| crystal | symmetry | theory | result |
|---|---|---|---|
| LiFeF4 (lithium iron fluoride) | C2/c | HSE06 | calculated direct band gap 5.30 eV |
| La-Pd-Ag compound La3Pd2Ag3 | Cmcm | r2SCAN | plasma energy 2.77 eV; √⟨v_F²⟩ 3.70 ×10⁵ m/s; λ × ρ0 25.2 ×10⁻¹⁶ Ω m²; ωp,min 2.04 eV; ħω_p (max) 3.27 eV; ρ × λ (best axis) 18.4 ×10⁻¹⁶ Ω m² |
| LiPb2Br6 (lithium lead bromide) | Pnnm | r²SCAN+rVV10 | λ at the reflectance dip 550 nm; reflectance at the local minimum of the reflection spectrum 12 % |
| Y-Sc-Ag compound YScAg4 | P4/mmm | r2SCAN | mean Y Bader volume 15.6 Å3; mean Sc Bader volume 11.6 Å3; mean Ag Bader volume 23.0 Å3 |
| Ni4Sb3Se5 | R3 | r2SCAN | reflectance at a wavelength of 450 nm 55 %; reflectance at a wavelength of 550 nm 53 %; reflectance at a wavelength of 633 nm 53 %; reflectance at a wavelength of 650 nm 52 % |
| Ag2O4Se | Fddd | r2SCAN | Ag-site Vzz -7.05 ×10²¹ V/m²; EFG asymmetry parameter η at the Ag site 0.21; Se-site Vzz -0.198 ×10²¹ V/m²; EFG asymmetry parameter η at the Se site 0.55; O-site Vzz 17.0 ×10²¹ V/m²; EFG asymmetry parameter η at the O site 0.20 |
| V-Ir-Al compound V12IrAl3 | Pmmm | r2SCAN | largest sphere-integrated spin magnetic moment 0.43 μB |
| Sr2YTaO6 | I4/m | r²SCAN shifted to the HSE06 gap | refractive index n (λ → ∞) 1.96; high-frequency dielectric constant 3.83; optical constant n at 589 nm 1.99; long-wavelength birefringence 0.019; birefringence at a wavelength of 589 nm 0.020; νd 38 |